Simulation summary

- rhombohedral LaFeO₃ (lanthanum iron oxide) (R-3c), treated as non-magnetic: GGA-PBE (remark: doubtful: it includes the strain energy of another functional's geometry) relative energy vs. the run started from ferromagnetic order 533.0 meV per Fe atom
- rhombohedral ScBiFe₂O₆ (scandium bismuth iron oxide) (R3), treated as non-magnetic: DFT-LDA (remark: doubtful) relative energy vs. the run started from ferromagnetic order 86.64 meV per Fe atom
- hexagonal FeGe, treated as non-magnetic: GGA-PBEsol relative energy vs. the run started from ferromagnetic order 192.3 meV per Fe atom
- hexagonal FeTaSe₄ (iron tantalum selenide) (P-6m2), treated as non-magnetic: vdW-DF-cx (remark: doubtful: it includes the strain energy of another functional's geometry) relative energy vs. the run started from ferromagnetic order 127.2 meV per Fe atom